First-principles data

When monoclinic Fe$_{3}$Al$_{2}$VO$_{8}$ (space group #12) is calculated with PBE+U, the net magnetization is 0.2 Bohr magnetons per atom.
When tetragonal Cu$_{2}$CaSnSe$_{4}$ (space group #121) is calculated with PBE+D3(BJ), the calculated lowest direct bandgap is 0.304 eV.